Calculated properties

Formula	Symmetry	Theory	Incompressibility [GPa]
ScNi$_2$P$_2$	P-3m1, trigonal	r2SCAN	139
AgCd$_2$AlS$_4$	I-42m, tetragonal	r2SCAN	64
IrZn3	I4/mmm	r2SCAN	168
YZrGa$_6$	P4/mmm, tetragonal	r2SCAN	87
Y2Au6Al	P-3m1	r2SCAN	113
NiAs$_2$O$_6$	P-31m, trigonal	r2SCAN+U	175
C$_8$H$_8$BiCl$_3$N$_4$	P-1, triclinic	r2SCAN+rVV10	15
CsBiNb2O7	Pmc21	r2SCAN	63